* gas-phase dissociative electron attachment e⁻ + MoCl(OEt) → Mo(OEt)⁻ + Cl: CCSD(T)//ωB97X-D3(BJ) (remark: not checked against measurements) thermodynamic threshold (T = 0 K) 3.53 eV
* process e⁻ + Al(NCO) → Al⁻ + NCO (DEA, gas phase): ωB97M-V//ωB97X-D3(BJ) (remark: not checked against measurements) thermodynamic threshold (T = 0 K) 5.03 eV
* dissociative electron attachment to gas-phase GeH(NH₂) yielding Ge(NH₂)⁻ + H: B2GP-PLYP-D3(BJ)//ωB97X-D3(BJ) (remark: not checked against measurements) thermodynamic threshold (T = 0 K) 2.69 eV
* gas-phase dissociative electron attachment e⁻ + GeH2Ph → GeH2 + Ph⁻: PBE0-D3(BJ)//ωB97X-D3(BJ) (remark: not checked against measurements) thermodynamic threshold (T = 0 K) 1.78 eV